First-principles data

r2SCAN on r2SCAN+rVV10 geometries run on fluorinated bixbyite Y2O3(111) with a bridging fluorine density of 3.1 × 10¹⁴ cm⁻², O atom (in ClMoO2; bonded to Mo) of reacted MoO2Cl2 (split into ClMoO2 (on O and Y) and Cl (on Y)), 0.52 nm⁻² coverage (remark: other products may be lower; less sure, as electrons probably drifted into a level that the hole pulls down) finished: O Bader charge (core-hole state, incl. hole charge) = -0.52 e, Bader electron gain ΔN of the adsorbate in response to core ionization (overestimates the transferred charge) = 0.37
HSE06 ΔSCF on r2SCAN+rVV10 geometries run on non-crystalline Si3N4 with 4.3 F and 4.3 NH terminations per nm², surface Si atom (bonded to 4 N, and to N of the adsorbate; 1.5 Å below the adsorbate-free surface's top heavy atom) beside intact adsorbed HNMe2, 0.86 nm⁻² coverage (remark: its lab check passed, but had no case like this; one small patch, and a learned potential made the glass; the surface is metastable, as it has a lower form) finished: Si 2p3/2 BE (vs. E_vac of the adsorbate-free surface, one-point calibration to experiment) = 107.14 eV, Si 2p3/2 relative binding energy (substrate line set to zero) = 0.05 eV
DFT (r2SCAN) run on one bromine atom introduced into the amorphous Ta36Si14N50 structure, in one cell, at the most stable site, with nearby atoms Ta 2.60, Ta 2.65, Ta 2.75, N 2.82, Ta 2.91, N 2.92, N 2.93, N 2.99 Å away (remark: a most stable site has a host atom moved to another place, and a lower one may have been missed; a learned potential made the glass) finished: partial charge on bromine from Bader analysis = -0.61 e, approximate partial volume of Br = 21.0 Å3, maximum host-atom displacement d_max (found for nitrogen) = 2.57 angstrom
DFT (r2SCAN) run on Ru [P6_3/mmc], Al-Cl pair (Al on Ru's site and Cl off-centre on a vacant Ru site), 96-site supercell, 2.88 Å apart, on lattice sites 2.71 Å apart, sharing 1 host neighbour, Cl beside 3 Ru (remark: this method missed its lab check on indium's pairs in Cu and Ag; may include binding to the vacancy beside Cl; the interaction reaches far, so further shells and periodic images may matter) finished: binding energy (positive for attraction) = 0.128 eV
DFT (r2SCAN) run on Al3Ru2 [I4/mmm], Ga diffusing by the vacancy mechanism, at an Al lattice site with a paired Al vacancy, rich limits bounded by the pure elements or by spontaneously forming vacancies, no competing compounds included (remark: this method missed its lab check; an upper bound; diffusion in real samples may be far faster) finished: activation energy for diffusion including vacancy formation in the ruthenium-rich limit = 2.89 eV, activation energy for diffusion including vacancy formation in the aluminum-rich limit = 4.16 eV
DFT (r2SCAN) run on an extra Li atom in amorphous Hf41Si11N48, relaxed from the largest voids, mean over sites (remark: a learned potential made the glass) finished: electrons lost by Li at the lowest-barrier hop's transition state (Bader analysis) = 0.85 e, volume enclosed by the zero-flux surfaces around Li at the lowest-barrier hop's saddle point = 3.2 Å3, magnetic moment of Li at the easiest hop's saddle = 0 Bohr magnetons, nearest-neighbor distance of Li at the saddle point of the lowest-barrier hop = 1.99 angstrom
DFT (r2SCAN) run on corundum (Al2O3), Ga–La complex (Ga(Al)–La(Al)), global-minimum configuration found for each charge state (remark: not checked against measurements) finished: lowest eigenvalue of the elastic dipole tensor in charge state -2, with the Fermi level at the VBM (positive for lattice expansion) = 21.5 eV, intermediate principal value of the force dipole tensor (elastic dipole, positive for dilation of the crystal) in the -2 charge state, E_F at the valence band top = 62.8 eV, P_1 in the -2 charge state for E_F = E_v (elastic dipole principal values ordered P_1 ≥ P_2 ≥ P_3, positive for dilatation of the crystal) = 73.0 eV
PBEsol on r2SCAN+rVV10 geometries run on (111)-oriented polar orthorhombic ZrO2 (space group Pca2_1) between short-circuited (0001)-oriented ruthenium electrodes, 6 cation planes thick, hcp Ru strained to fit the film, abrupt single-domain model, polarization counted from cubic fluorite, with 1/2 N added for each outermost cation at its top interface, at the top electrode (remark: the same calculation in r2SCAN+rVV10 missed its lab check; includes any change in the interface's bonding) finished: Φ_n(P away from electrode) − Φ_n(P toward electrode) = -0.12 eV
r2SCAN+rVV10 run on a-Si2N2O (1.7 NH2 nm⁻², 3.4 OH nm⁻², 3.4 NH nm⁻²), etch step (*N)(*O)2Si(NH2) + HF(g) + HF(g) → (*N)(*O)SiF(NH2) + *OH + HF(g) (HF breaking the Si-O back bond, with a second HF as the proton's relay), Si site with initial bond lengths Si-O 1.63, 1.64 Å and Si-N 1.71, 1.72 Å, breaking the 1.63 Å bond, 1.18 nm² cell (remark: one patch of a glass that a learned potential made; one site of one small amorphous model; the surface is metastable, as it has a lower form) finished: E_HOMO − E_vac of the slab before reaction = -5.58 eV, position of the slab's lowest empty level prior to reaction, with the vacuum level set to zero = -1.15 eV
DFT (PBEsol) run on Ce-substituted Pca2₁ HfO2, 12.5% of cation sites, (111) film, +2% biaxial strain, Hf28Ce4O64 SQS cell, homogeneous polarization switching with polar and spacer layers interchanged (remark: the same calculation in r2SCAN+rVV10 missed its lab check; another path to the same state is lower; real films switch at far lower fields) finished: theoretical intrinsic coercivity from the steepest slope of the polarization-reversal path, forward = 12.5 MV/cm, intrinsic switching field from the maximum slope of the energy path, backward = 12.5 MV/cm
DFT (r2SCAN) run on amorphous phase of In-Ga-Zn-O with 3:1:1 cation stoichiometry, O atom (bonded to 3 In and 1 Zn; 3.87 Å from the defect) at interstitial H (charge +1; as a hydroxyl; nearest metals In at 2.6 Å, In at 2.6 Å, In at 2.6 Å, Ga at 2.7 Å and In at 2.8 Å) (remark: such values missed their lab check; a learned potential made the glass; includes a lasting rearrangement of the glass) finished: ¹⁷O C_Q = 2.96 MHz, EFG asymmetry parameter η = 0.36
r2SCAN on r2SCAN+rVV10 geometries run on hydroxylated wurtzite ZnO(0001) surface with 5.6 OH per nm² in bridge sites, intact adsorbed Hf(NMe2)4, 0.92 nm⁻² coverage (remark: the slab has an unscreened polarization field; a bond of the surface opens) finished: vacuum-level shift upon adsorption (vs. the adsorbate-free surface) = 1.40 eV
DD-RSH-CAM + a hydrogenic model with r2SCAN's band mass run on ordered Ga0.75Al0.25P [P-43m], substitutional Be impurity at the Al site, atomically ordered alloy (remark: this method missed its lab check) finished: (0/-) level relative to the valence band maximum = 0.08 eV, (0/-) level's depth below the conduction band minimum = 2.30 eV
DFT (r2SCAN) run on BAs (F-43m) at 3.12% C occupancy of the As site (1.1×10²¹ C atoms per cm³), neutral dopant in a -43m configuration, repeated periodically, cell clamped at the dopant-free r2SCAN lattice (remark: not checked against measurements) finished: average C nearest-neighbor distance = 1.729 angstrom, distance of C from the ideal lattice position = 0.00 angstrom, average first-nearest-neighbor (1NN) distance at the host site prior to substitution = 2.072 angstrom
r2SCAN+rVV10 run on α-cristobalite SiO2(101) surface with 4.9 single silanol groups per nm², gain peak (mostly the B-O stretch of O bonded to B and Hf) in the infrared difference spectrum (after less before, reacting groups only, field normal to the surface, 20 cm-1 line width) of the step B-O-H* + Hf(NMe2)4 → B-O-Hf(NMe2)3* + HNMe2 (earlier: BCl3 binds at O-H and loses Cl as HCl, then H2O replaces the grafted group's Cl with OH, releasing HCl (twice)), lateral cell size 1.6 nm² (remark: such values missed their lab check in r2SCAN+rVV10; the product may have lower forms) finished: harmonic frequency = 1375 cm^-1
DFT (r2SCAN) run on rutile SnO2 [P42/mnm], Au on Sn's site, net spin 1 μB at charge 0 and 2 μB at charge -1 (remark: the spin is unsure; one charge would lose its carrier to a band) finished: configuration coordinate displacement ΔQ for the 0/-1 transition = 1.68 amu^½ Å, largest single-atom relaxation between charge states 0 and -1 = 0.13 angstrom